DFT results

formula  symmetry  case  theory  result
monoclinic FeWSn₂  P2₁  +2.4% biaxial strain in the (010) plane  PET-OMat-S (machine-learned potential)  strain-induced change in total energy 10.98 meV per atom; avg. in-plane stress (+ = tension) 3.918 GPa
tetragonal RuAl₂  I4/mmm  -1.5% uniaxial strain along [100]  DFT-PBEsol  strain-induced change in total energy 2.488 meV per atom; uniaxial stress (+ tensile, − compressive) -3.839 GPa
Ga3N2P  P3m1  -2% biaxial strain in the (0001) plane  PET-OMAD-S (machine-learned potential)  strain-induced change in total energy 8.819 meV per atom; avg. in-plane stress (+ = tension) -5.205 GPa
trigonal Sn₂PtSe₆  P3̄m1  +2.4% uniaxial strain along [11-20], other dimensions held  DFT (LDA)  strain-induced change in total energy 4.909 meV per atom; uniaxial stress (+ tensile, − compressive) 2.803 GPa